Calculated properties

- tetragonal La$_2$ZnTi$_2$O$_8$ (P-4m2), at 300 K: DFT-r2SCAN wavenumber below which modes carry 50% of the heat in a polycrystal with 100 nm grains 95 cm⁻¹, wavenumber below which modes carry 90% of the heat in a polycrystal with 100 nm grains 349 cm⁻¹
- cubic K$_8$TiAs$_4$ (Fd-3m), at 300 K: r²SCAN+rVV10 wavenumber below which modes carry 50% of the heat in a polycrystal with 100 nm grains 36 cm⁻¹, wavenumber below which modes carry 90% of the heat in a polycrystal with 100 nm grains 105 cm⁻¹
- orthorhombic AuF$_4$ (Fdd2), at 300 K: DFT-r2SCAN wavenumber below which modes carry 50% of the heat in a polycrystal with 100 nm grains 33 cm⁻¹, wavenumber below which modes carry 90% of the heat in a polycrystal with 100 nm grains 121 cm⁻¹
- monoclinic NbSe$_3$ (P2$_1$/m), at 600 K: r²SCAN+rVV10 wavenumber below which modes carry 50% of the heat in a polycrystal with 100 nm grains 52 cm⁻¹, wavenumber below which modes carry 90% of the heat in a polycrystal with 100 nm grains 159 cm⁻¹
- FeSO4 (Pnma), at 300 K: r²SCAN+U wavenumber below which modes carry 50% of the heat in a polycrystal with 100 nm grains 76 cm⁻¹, wavenumber below which modes carry 90% of the heat in a polycrystal with 100 nm grains 205 cm⁻¹
- tetragonal AgCd$_2$AlO$_4$ (I-42m), at 300 K: DFT-r2SCAN wavenumber below which modes carry 50% of the heat in a polycrystal with 100 nm grains 74 cm⁻¹, wavenumber below which modes carry 90% of the heat in a polycrystal with 100 nm grains 287 cm⁻¹
- tetragonal AgZnTe$_2$ (I-42d), at 300 K: r²SCAN+rVV10 wavenumber below which modes carry 50% of the heat in a polycrystal with 100 nm grains 29 cm⁻¹, wavenumber below which modes carry 90% of the heat in a polycrystal with 100 nm grains 86 cm⁻¹
- BaVO2(PO4) (P21/c), at 600 K: DFT-r2SCAN wavenumber below which modes carry 50% of the heat in a polycrystal with 100 nm grains 48 cm⁻¹, wavenumber below which modes carry 90% of the heat in a polycrystal with 100 nm grains 280 cm⁻¹
- Th3P4-type Th$_3$Sb$_4$, at 300 K: r²SCAN+rVV10 wavenumber below which modes carry 50% of the heat in a polycrystal with 100 nm grains 51 cm⁻¹, wavenumber below which modes carry 90% of the heat in a polycrystal with 100 nm grains 94 cm⁻¹
- tetragonal LiSr$_4$Si$_4$N$_8$F (P4nc), at 300 K: DFT-r2SCAN wavenumber below which modes carry 50% of the heat in a polycrystal with 100 nm grains 82 cm⁻¹, wavenumber below which modes carry 90% of the heat in a polycrystal with 100 nm grains 413 cm⁻¹
- delafossite NdCuO$_2$, at 300 K: DFT-r2SCAN wavenumber below which modes carry 50% of the heat in a polycrystal with 100 nm grains 66 cm⁻¹, wavenumber below which modes carry 90% of the heat in a polycrystal with 100 nm grains 175 cm⁻¹
- tetragonal CaMg$_2$MnSe$_4$ (I4/mmm), at 300 K: DFT-r2SCAN wavenumber below which modes carry 50% of the heat in a polycrystal with 100 nm grains 73 cm⁻¹, wavenumber below which modes carry 90% of the heat in a polycrystal with 100 nm grains 174 cm⁻¹
- cubic Rb$_2$NiCl$_6$ (Fm-3m), at 300 K: r²SCAN+U+rVV10 wavenumber below which modes carry 50% of the heat in a polycrystal with 100 nm grains 43 cm⁻¹, wavenumber below which modes carry 90% of the heat in a polycrystal with 100 nm grains 73 cm⁻¹
- monoclinic CsSi(P$_2$O$_7$)F (P2$_1$), at 600 K: DFT-r2SCAN wavenumber below which modes carry 50% of the heat in a polycrystal with 100 nm grains 134 cm⁻¹, wavenumber below which modes carry 90% of the heat in a polycrystal with 100 nm grains 516 cm⁻¹
- tetragonal ordered Sn$_{0.5}$Ge$_{0.5}$O$_2$ (I4$_1$md), at 600 K: DFT-r2SCAN wavenumber below which modes carry 50% of the heat in a polycrystal with 100 nm grains 119 cm⁻¹, wavenumber below which modes carry 90% of the heat in a polycrystal with 100 nm grains 318 cm⁻¹
- CaAl2Si2-type BaCd$_2$As$_2$, at 300 K: r²SCAN+rVV10 wavenumber below which modes carry 50% of the heat in a polycrystal with 100 nm grains 47 cm⁻¹, wavenumber below which modes carry 90% of the heat in a polycrystal with 100 nm grains 76 cm⁻¹
- rhombohedral Y$_3$ScS$_6$ (R-3), at 300 K: DFT-r2SCAN wavenumber below which modes carry 50% of the heat in a polycrystal with 100 nm grains 58 cm⁻¹, wavenumber below which modes carry 90% of the heat in a polycrystal with 100 nm grains 143 cm⁻¹
- h-MnInO$_3$ (P6$_3$cm), at 300 K: r²SCAN+U wavenumber below which modes carry 50% of the heat in a polycrystal with 100 nm grains 83 cm⁻¹, wavenumber below which modes carry 90% of the heat in a polycrystal with 100 nm grains 231 cm⁻¹
- trigonal LiInMo$_3$O$_8$ (P3m1), at 600 K: r²SCAN+U wavenumber below which modes carry 50% of the heat in a polycrystal with 100 nm grains 100 cm⁻¹, wavenumber below which modes carry 90% of the heat in a polycrystal with 100 nm grains 213 cm⁻¹
- Br3FeK (Pnma), at 300 K: r²SCAN+U+rVV10 wavenumber below which modes carry 50% of the heat in a polycrystal with 100 nm grains 41 cm⁻¹, wavenumber below which modes carry 90% of the heat in a polycrystal with 100 nm grains 101 cm⁻¹
- monoclinic Bi$_2$AsS$_2$ (C2/m), at 300 K: r²SCAN+rVV10 wavenumber below which modes carry 50% of the heat in a polycrystal with 100 nm grains 41 cm⁻¹, wavenumber below which modes carry 90% of the heat in a polycrystal with 100 nm grains 92 cm⁻¹
- tetragonal Mg$_{30}$CdZnO$_{32}$ (P4/mmm), at 600 K: DFT-r2SCAN wavenumber below which modes carry 50% of the heat in a polycrystal with 100 nm grains 131 cm⁻¹, wavenumber below which modes carry 90% of the heat in a polycrystal with 100 nm grains 371 cm⁻¹
- Sr3BiAlO6 (P21/c), at 300 K: DFT-r2SCAN wavenumber below which modes carry 50% of the heat in a polycrystal with 100 nm grains 67 cm⁻¹, wavenumber below which modes carry 90% of the heat in a polycrystal with 100 nm grains 469 cm⁻¹
- As3Ge2Hg2P (C2), at 600 K: r²SCAN+rVV10 wavenumber below which modes carry 50% of the heat in a polycrystal with 100 nm grains 44 cm⁻¹, wavenumber below which modes carry 90% of the heat in a polycrystal with 100 nm grains 119 cm⁻¹